compound & space group & method & result \\
\hline
copper iron sulfide Cu₃FeS₄ & P-43m & r2SCAN & Cu 3d PDOS at EF (states/eV/Cu atom) 0.24; Fe 3d PDOS at EF (states/eV/Fe atom) 0.34; S 3p PDOS at EF (states/eV/S atom) 0.41 \\
gadolinium chromium vanadium oxide GdCrVO₆ & Cc & r²SCAN+U & Curie temperature 35 K; mean-field critical temperature 51 K; asymptotic Curie temperature 13 K; energy width of the spin-wave spectrum 26 meV; spin-wave stiffness coefficient 13 meV Å²; micromagnetic exchange stiffness 0.46 pJ/m \\
intermetallic ScTi₄Rh₅ & P4/mmm & r2SCAN & zz component of the Sc electric-field-gradient tensor in its principal axis system -2.72 ×10²¹ V/m²; EFG asymmetry parameter η at the Sc site 0.00; magnitude of the Sc quadrupole coupling constant 14.5 MHz; highest Sc NQR frequency 3.11 MHz \\
La6SiSe2S3 & C2/m & r²SCAN+rVV10 & colour parameter L* 57; color coordinate a* 5; CIELAB b* (+ yellow, − blue) 6; CIE 1976 a,b chroma 8 \\